Computed values

formula, symmetry, theory, result
AcI2F, R3m, HSE, "calculated direct gap Eg^dir 4.36 eV; bandgap calculated with spin–orbit coupling (SOC) 3.88 eV; calculated direct gap Eg,dir with spin-orbit coupling included 3.96 eV"
K2BC3N3, Fdd2, r²SCAN, calculated direct gap Eg^dir 2.74 eV
GaGeAsS, P3m1, HSE, calculated direct gap Eg^dir 1.53 eV; bandgap calculated with spin–orbit coupling (SOC) 1.50 eV
KClF6, R-3, HSE, calculated direct gap Eg^dir 4.52 eV; bandgap calculated with spin–orbit coupling (SOC) 4.48 eV